An In atom (neighbours O at 2.06, 2.06, 2.21, 2.23 and 2.23 Å; nearest metal Zn at 3.14 Å; 5.02 Å from the defect) at an O vacancy (charge +1; the missing O was bonded to 2 Ga and 1 Zn; nearest metals Ga at 1.6 Å, Ga at 1.8 Å, Zn at 2.0 Å, Zn at 3.1 Å and Ga at 3.7 Å) in InGaZnO<sub>4</sub> (amorphous, low density, 5.24 g/cm³) was studied in r²SCAN (remark: a learned potential made the glass; this form is never the stable one in HSE06), where its spin-up minus spin-down s-electron count in the atomic PAW sphere equals 0.002 electrons, its p-electron spin moment of the atom within its PAW sphere equals 0.002 electrons and its d-orbital spin population in the atom's PAW sphere equals 0.001 electrons.

Within r²SCAN, a Zn atom (neighbours O at 1.90, 2.06, 2.09 and 2.10 Å; H at 1.72 Å; nearest metal Zn at 2.86 Å; 1.72 Å from the defect) at interstitial H (charge 0; as H on metal; nearest metals Zn at 1.7 Å, Zn at 2.0 Å, Zn at 2.0 Å, Zn at 2.7 Å and Zn at 3.1 Å) in amorphous indium-zinc oxide (1:3 In:Zn) (remark: a learned potential made the glass; the structure isn't a minimum in HSE06; this form is never the stable one in HSE06) is found to have a spin-up minus spin-down s-electron count in the atomic PAW sphere of 0.008 electrons, a p-electron spin moment of the atom within its PAW sphere of 0.006 electrons and a d-orbital spin population in the atom's PAW sphere of 0.062 electrons.